compound & symmetry & system & method & remark & barrier for holes from cubic SiC by HSE06 [eV] & limiting barrier from cubic SiC by HSE06 at the most stable face [eV] \\
\hline
YHfTaO6 & Pna21 & (210) surface, against: SiC & band alignment (HSE06, as a correction to r²SCAN) & about 0.8 eV more on a face of like energy & 0.86 & 0.86 \\
LaHfTaO6 & Pna21 & (210) surface, against: SiC & band alignment (HSE06, as a correction to r²SCAN) & about 0.6 eV more on a face of like energy & 0.57 & 0.57 \\